When ordered SnSi<sub>1.5</sub>Ge<sub>0.5</sub>C<sub>2</sub> (space group R3m) (under an applied pressure of 4.5 GPa) is calculated with rev-vdW-DF2, the lattice parameter along the a axis is 3.153 Å, the c-axis lattice parameter is 49.35 Å, the theoretical density is 5.188 g/cm^3, the average nearest-neighbor distance ⟨d<sub>NN</sub>⟩ is 2.005 Å, the shortest Sn–neighbor distance in the first coordination shell is 2.064 Å and the longest Sn–X distance (X = first-shell neighbor) is 2.256 Å.
When TaRuIrCo (space group Pmmm) (+3.6% uniaxial strain along [010]) is calculated with GGA-PBE, the lattice parameter along the a axis is 3.739 Å, the lattice parameter b is 3.958 Å, the c-axis lattice parameter is 3.850 Å, the theoretical density is 15.54 g/cm^3, the average nearest-neighbor distance ⟨d<sub>NN</sub>⟩ is 2.683 Å and the shortest Co–neighbor distance in the first coordination shell is 2.683 Å.